Calculated properties

Ge2HfS8Zr (P422) / PBEsol / density of states within about 0.4 eV of the Fermi level: 0.092 states/eV per atom